Computed values

compound  space group  system  theory  result
CoPtPdNi  P4mm, No. 99  -  EAM (force field)  bulk modulus 196 GPa
Hg5Se2Te3  R3m  (11-20) surface, 4.5 Å film  PET-OMAD-S (machine-learned potential)  surface energy 0.13 J/m2
ordered Zr0.5Ti0.5Pb  Pmma, No. 51  -  revPBE  density of states within about 0.4 eV of the Fermi level 0.642 states/eV per atom
ordered In0.5Ga0.25Al0.25N  Pm, No. 6  neutral nitrogen vacancy (V_N) (site 3 of 4), 32-atom cell, chemical potentials of the pure elements  PET-OMat-S (machine-learned potential)  formation energy 1.96 eV